Computed values

At the r²SCAN level, an N vacancy near the interface of SiO2 on the polar faces of Al0.25Ga0.75N (3.9 Å into the Al0.25Ga0.75N from interface 1, the metal face, (0001), of Al0.25Ga0.75N against SiO2, total charge +1, reaction: the N vacancy + H2 → 2 H on its cations) (remark: one path at one site in one model; the H2 is bound to the site; an end point may not be fully relaxed; the climb out of an intermediate well exceeds this barrier; more than one step, with one saddle converged; a doubtful saddle; no saddle lies above both ends; not checked against measurements) shows a forward energy barrier of 0.00 eV.
According to HSE06, a Si dangling bond back-bonded to three C atoms near the interface of SiO2 on the polar faces of 4H-SiC (model 3) (0.6 Å into the 4H-SiC from interface 1, the Si face, (0001), of 4H-SiC against SiO2, total charge -1, reaction: Si-H + H in a bond of the channel → bare Si + H2) (remark: one path at one site in one model; the bonds that change differ from those named; this method missed its lab check) has a forward energy barrier of 1.60 eV, a backward barrier of 0.93 eV and an energy of the final state relative to the initial state of 0.68 eV.
At the RPBE level, a Si dangling bond with three Si back-bonds in the near-interface region of Si(001) covered by HfO2 (0.7 Å into the Si from interface 2, the lower (001) face of Si against HfO2, total charge 0, reaction: Si• + H2S → Si-SH + H) (remark: one path at one site in one model; a route with other bond changes is lower; the released atom ends up bonded, not free; the reactants have a lower arrangement; not checked against measurements) shows a forward energy barrier of 0.17 eV.
At the HISS level, the oxygen monovacancy in the near-interface region of HfO2/SiO2 on (001) Si0.75Ge0.25 under Si-matched in-plane strain (1.2 Å into the amorphous SiO2 from interface 1, the upper (001) face of Si0.75Ge0.25 against SiO2, total charge 0, reaction: Si-Si + HF → Si-F + H-Si) (remark: one path at one site in one model; may include a change elsewhere in the stack; not checked against measurements) shows a forward energy barrier of 0.95 eV, a backward barrier of 3.83 eV and an energy of the final state relative to the initial state of -2.87 eV.